First-principles data

Formula & Symmetry & Method & Remark & Energy of mixing from Zr2PdSb3 and Zr2PdBi3 in the P-4m2 structure [meV/atom] \\
\hline
Zr4Pd2BiSb5 & I-42m & DFT-PBEsol & doubtful & 18.43 \\